Hf₂N₄TiZr (R-3m) was studied in isotropic Eliashberg theory in r²SCAN, where its superconducting Tc within the isotropic approximation to Eliashberg theory equals 11.2 K. Within isotropic Eliashberg theory in PBEsol, Be₂Ni₃Si₄ (Imm2) is found to have a superconducting Tc within the isotropic approximation to Eliashberg theory of 4.0 K.